Task: estimate the DFT (r2SCAN) result for BaScB2O6 [R-3] (+2% uniaxial strain along [1-100]).
Answer: density of states N(E) averaged over approximately E_F ± 0.2 eV 0.488 states/eV per atom, total energy per atom referenced to zero strain 2.107 meV atom⁻¹ and uniaxial stress σ (positive in tension) 2.681 GPa

Q: What does hybrid DFT (HSE06) give for trigonal C4SiTi2W [P3m1]?
A: The density of states N(E) averaged over approximately E_F ± 0.2 eV is 0.197 states/eV per atom.

Task: estimate the AM05 result for tetragonal Ta-Cr compound Ta5Cr4 [I4/mmm].
Answer: density of states N(E) averaged over approximately E_F ± 0.2 eV 0.885 states/eV per atom

Task: estimate the PBEsol+D3(BJ) result for tetragonal silver copper iodide AgCu2I4 [P-42m] (under 1 GPa).
Answer: density of states N(E) averaged over approximately E_F ± 0.2 eV 0.735 states/eV per atom

Q: What does r²SCAN+SOC give for monoclinic platinum palladium selenide PtPd2Se6 [C2/m]?
A: The density of states N(E) averaged over approximately E_F ± 0.2 eV is 0.314 states/eV per atom.

Q: What does rev-vdW-DF2 give for HfTiVSe6 [Cm] (+3% uniaxial strain along [010])?
A: The density of states N(E) averaged over approximately E_F ± 0.2 eV is 0.583 states/eV per atom, the spin polarisation in the vicinity of the Fermi level is 73.87 %, the maximum local spin moment is 1.179 μ_B, the total energy per atom referenced to zero strain is 5.612 meV atom⁻¹ and the uniaxial stress σ (positive in tension) is 2.623 GPa.

Q: What does TM give for trigonal AsPZn [P3m1] (in the unit cell of ZnSbP) (remark: doubtful: the cell isn't fully relaxed)?
A: The density of states N(E) averaged over approximately E_F ± 0.2 eV is 0.344 states/eV per atom and the average electron speed at the Fermi level is 8.040 10⁵ m/s.

Task: estimate the LAK result for hexagonal Mo-Ru-Co compound MoRuCo [P6_3/mmc] (remark: doubtful: the average over energy may be far from the value at the Fermi level itself, and can even change the other way).
Answer: density of states N(E) averaged over approximately E_F ± 0.2 eV 0.539 states/eV per atom